DFT results

Crystal, System, Theory, Pd–O(ligand) bond length [Å], Pd–OH distance [Å], Distance from Pd to the nearest coordinated water oxygen [Å], Longest Pd–OH2 bond length [Å]
aqueous [Pd(NO3)(OH)(H2O)2], "square planar, singlet, ligand bound by 1 O; ligand, in any protonation state: nitrate", B3LYP-D4/C-PCM with no outer waters, 2.040, 1.955, 2.076, 2.105